Computed values

r²SCAN+rVV10 gives a surface Cu atom (bonded to 9 Cu, and to Hf of the adsorbate; level with the adsorbate-free surface's top heavy atom; one of 2 alike) beside intact adsorbed Hf(OtBu)4 on adsorbate-free Cu (111) facet (coverage 0.67 per nm²) a smallest bonded Cu–Cu distance of 2.47 Å, a Cu-Cu bond length (max) of 2.53 Å and a bond length between surface Cu and adsorbate Hf of 2.94 Å.